DFT results

formula; symmetry; theory; remark; result; measured
GeSi₄C₅; Imm2; PET-OMat-S (machine-learned potential); -; "arithmetic mean of the Voigt and Reuss shear moduli 172.9 GPa; Hill-averaged Young's modulus 401.5 GPa; Poisson's ratio from the Hill-averaged bulk and shear moduli 0.161; Vickers hardness H_V from an empirical formula 26.10 GPa; isotropic aggregate V_P 10.66 km s⁻¹; transverse sound velocity v_t of the polycrystalline aggregate 6.774 km s⁻¹"; -
CdZn2SeTe2; P3m1; PET-OMat-S+D3(BJ) (machine-learned potential); -; "arithmetic mean of the Voigt and Reuss shear moduli 17.83 GPa; Hill-averaged Young's modulus 47.47 GPa; C11 72.67 GPa; C12 33.24 GPa; C13 30.24 GPa; C33 89.58 GPa"; -
Nb2WB6; R-3m; PET-MAD-S 1.6 (machine-learned potential); -; "arithmetic mean of the Voigt and Reuss shear moduli 156.9 GPa; Hill-averaged Young's modulus 379.5 GPa; highest phonon frequency at q = 0 for the cell used in the calculation 808.1 cm^-1; Poisson's ratio from the Hill-averaged bulk and shear moduli 0.209; isotropic aggregate V_P 6.951 km s⁻¹; transverse sound velocity v_t of the polycrystalline aggregate 4.216 km s⁻¹"; -
barium gallate (BaGa₂O₄); I4₁/a; PBEsol; -; "arithmetic mean of the Voigt and Reuss shear moduli 23.92 GPa; Hill-averaged Young's modulus 66.79 GPa; C11 139.2 GPa; C12 54.97 GPa; C13 99.60 GPa"; -
Zr6C5; C2/m; MACE-MPA-0 (machine-learned potential); -; "arithmetic mean of the Voigt and Reuss shear moduli 141.0 GPa; Hill-averaged Young's modulus 345.9 GPa; Poisson's ratio from the Hill-averaged bulk and shear moduli 0.227; isotropic aggregate V_P 7.908 km s⁻¹; transverse sound velocity v_t of the polycrystalline aggregate 4.702 km s⁻¹; θ_D^el 637.5 K"; -
Sb₄SSe₅; C2/m; PET-MAD-S 1.6 (machine-learned potential); -; "arithmetic mean of the Voigt and Reuss shear moduli 14.95 GPa; Hill-averaged Young's modulus 37.18 GPa; Poisson's ratio from the Hill-averaged bulk and shear moduli 0.243; isotropic aggregate V_P 2.893 km s⁻¹; transverse sound velocity v_t of the polycrystalline aggregate 1.685 km s⁻¹; θ_D^el 181.5 K"; -
W5MoAl2; P-4m2; EAM (force field); -; "arithmetic mean of the Voigt and Reuss shear moduli 119.3 GPa; Hill-averaged Young's modulus 314.0 GPa; C11 505.3 GPa; C12 180.0 GPa; C13 177.7 GPa; C33 487.5 GPa"; -
HfTiMoPd intermetallic; P4mm; PET-OMat-S (machine-learned potential); -; "arithmetic mean of the Voigt and Reuss shear moduli 49.63 GPa; Hill-averaged Young's modulus 134.4 GPa; C11 224.9 GPa; C12 136.1 GPa; C13 104.8 GPa; C33 240.8 GPa"; -
silver indium disulfide (AgInS₂); P3m1; PBEsol; -; "arithmetic mean of the Voigt and Reuss shear moduli 17.91 GPa; Hill-averaged Young's modulus 49.76 GPa; C11 98.98 GPa; C12 54.48 GPa; C13 57.79 GPa"; -
Sr2PtRh3; R-3m; MACE-MPA-0 (machine-learned potential); -; "arithmetic mean of the Voigt and Reuss shear moduli 49.65 GPa; Hill-averaged Young's modulus 129.1 GPa; C11 178.9 GPa; C12 78.66 GPa; C13 68.68 GPa; C33 176.8 GPa"; -
Ba₂P (barium phosphide); Pnnm; PET-OMat-S (machine-learned potential); -; "arithmetic mean of the Voigt and Reuss shear moduli 10.47 GPa; Hill-averaged Young's modulus 27.08 GPa; Poisson's ratio from the Hill-averaged bulk and shear moduli 0.293; isotropic aggregate V_P 3.125 km s⁻¹; transverse sound velocity v_t of the polycrystalline aggregate 1.690 km s⁻¹; θ_D^el 156.5 K"; -
ZnSrTeO₅; C2/c; SevenNet-0 (machine-learned potential); doubtful: the cell is unstable against strain in DFT; "arithmetic mean of the Voigt and Reuss shear moduli 21.13 GPa; Hill-averaged Young's modulus 58.53 GPa; Poisson's ratio from the Hill-averaged bulk and shear moduli 0.385; isotropic aggregate V_P 4.626 km s⁻¹; transverse sound velocity v_t of the polycrystalline aggregate 2.003 km s⁻¹; θ_D^el 278.1 K"; -
ZrTiPbO₂ (zirconium titanium lead oxide); Cmcm; PBEsol; doubtful; "arithmetic mean of the Voigt and Reuss shear moduli 44.82 GPa; Hill-averaged Young's modulus 114.4 GPa; highest phonon frequency at q = 0 for the cell used in the calculation 569.8 cm^-1; mixing enthalpy with respect to I4/mmm Zr₂PbO₂ and I4/mmm Ti₂PbO₂ 14.41 meV atom⁻¹; Poisson's ratio from the Hill-averaged bulk and shear moduli 0.276; isotropic aggregate V_P 4.182 km s⁻¹"; -
NbMo₂ intermetallic; P4/nmm; PET-MAD-S 1.6 (machine-learned potential); -; "arithmetic mean of the Voigt and Reuss shear moduli 70.12 GPa; Hill-averaged Young's modulus 182.8 GPa; C11 281.2 GPa; C12 96.60 GPa; C13 92.51 GPa; C33 270.3 GPa"; -
BaPbTe₂ (barium lead telluride); R3m; PET-MAD-S 1.6 (machine-learned potential); -; "arithmetic mean of the Voigt and Reuss shear moduli 17.91 GPa; Hill-averaged Young's modulus 45.61 GPa; C11 50.43 GPa; C12 21.07 GPa; C13 24.45 GPa; C33 63.13 GPa"; -
AlGa₃Sb₃As; Cm; PBEsol; -; "arithmetic mean of the Voigt and Reuss shear moduli 32.96 GPa; Hill-averaged Young's modulus 82.69 GPa; highest phonon frequency at q = 0 for the cell used in the calculation 330.4 cm^-1; Poisson's ratio from the Hill-averaged bulk and shear moduli 0.255; Vickers hardness H_V from an empirical formula 4.977 GPa; isotropic aggregate V_P 4.394 km s⁻¹"; -
cotunnite (plumbous chloride); -; PET-OMAD-S (machine-learned potential); -; "arithmetic mean of the Voigt and Reuss shear moduli 9.42 GPa; Hill-averaged Young's modulus 25.13 GPa; Poisson's ratio from the Hill-averaged bulk and shear moduli 0.334; isotropic aggregate V_P 2.511 km s⁻¹; transverse sound velocity v_t of the polycrystalline aggregate 1.252 km s⁻¹; θ_D^el 141.9 K"; shear modulus 10.24 GPa (orthorhombic, single crystal, 298 K, isotropic Hill average from single-crystal elastic constants, Brillouin scattering), Poisson's ratio 0.342 (orthorhombic, 298 K, Hill average of single-crystal constants, Brillouin scattering elastic constants), longitudinal speed of sound 2.698 km/s (orthorhombic, 298 K, isotropic Hill average from single-crystal constants, Brillouin scattering elastic constants), transverse speed of sound 1.323 km/s (orthorhombic, single crystal, 298 K, isotropic Hill average from single-crystal elastic constants, Brillouin scattering), Debye temperature 148.7 K (orthorhombic, single crystal, 298 K, from elastic constants, isotropic Hill average from single-crystal elastic constants, Brillouin scattering)
BaSrTe₂ (barium strontium telluride); R3m; PET-MAD-S 1.6 (machine-learned potential); -; "arithmetic mean of the Voigt and Reuss shear moduli 17.39 GPa; Hill-averaged Young's modulus 44.27 GPa; C11 50.19 GPa; C12 21.51 GPa; C13 20.92 GPa; C33 66.84 GPa"; -
Ga₂In₂AsSbP₂; Pm; PBEsol; -; "arithmetic mean of the Voigt and Reuss shear moduli 32.26 GPa; Hill-averaged Young's modulus 82.46 GPa; highest phonon frequency at q = 0 for the cell used in the calculation 353.2 cm^-1; mixing enthalpy with respect to Pm In₂Ga₂AsSb₃ and Pm In₂Ga₂AsP₃ 8.328 meV atom⁻¹; Poisson's ratio from the Hill-averaged bulk and shear moduli 0.278; Vickers hardness H_V from an empirical formula 4.872 GPa"; -
Ca₃GeS₄; Pmm2; PET-OMat-S (machine-learned potential); -; "arithmetic mean of the Voigt and Reuss shear moduli 34.56 GPa; Hill-averaged Young's modulus 85.24 GPa; Poisson's ratio from the Hill-averaged bulk and shear moduli 0.233; isotropic aggregate V_P 5.848 km s⁻¹; transverse sound velocity v_t of the polycrystalline aggregate 3.449 km s⁻¹; θ_D^el 400.4 K"; -
Zn₂HgS₂Te; P3m1; PBEsol; -; "arithmetic mean of the Voigt and Reuss shear moduli 21.92 GPa; Hill-averaged Young's modulus 58.60 GPa; C11 92.35 GPa; C12 44.28 GPa; C13 39.56 GPa; C33 107.4 GPa"; -
Ca₄Mn₄Sn₃Ge (calcium manganese tin germanide); I4mm; MACE-MPA-0 (machine-learned potential); not the ground state; "arithmetic mean of the Voigt and Reuss shear moduli 22.73 GPa; Hill-averaged Young's modulus 57.42 GPa; C11 72.15 GPa; C12 22.75 GPa; C13 29.17 GPa; C33 57.81 GPa"; -
ZrNbC₂ (zirconium niobium carbide); R3m; PET-OMat-S (machine-learned potential); -; "arithmetic mean of the Voigt and Reuss shear moduli 105.3 GPa; Hill-averaged Young's modulus 274.5 GPa; C11 409.7 GPa; C12 126.9 GPa; C13 126.6 GPa; C33 519.5 GPa"; Zr0.5Nb0.5C (alloy, Fm-3m): Young's modulus 451 GPa (before irradiation)
ScIn₃Se₆ (scandium indium selenide); R3; SevenNet-l3i5 (machine-learned potential); -; "arithmetic mean of the Voigt and Reuss shear moduli 14.76 GPa; Hill-averaged Young's modulus 40.65 GPa; C11 81.51 GPa; C12 47.59 GPa; C13 40.32 GPa; C33 78.58 GPa"; -